DFT results

When the third intermediate in the aqueous cleavage of the Si-As bond of SiH2(OH)-AsH2 (a cluster model of arsenic-doped silicon) by HF with H3O⁺ (3 further explicit waters, etchant at 1 mol/L, its parts already together, associative path; at this point: adduct) is calculated with B3LYP-D4/C-PCM, the Si-As distance (bond to the leaving group) is 2.496 Å, the Si-F distance (new bond) is 1.734 Å and the angle between the new bond and the bond to the leaving group is 82 degrees.